Q: What does r²SCAN give for monoclinic K2TaNbO6 (C2)?
A: The mean distance between the potassium site and the 4 closest atoms is 2.612 Å.

Q: What does PBE give for monoclinic CsKH4SO5 (Cm)?
A: The mean distance between the potassium site and the 4 closest atoms is 2.747 Å.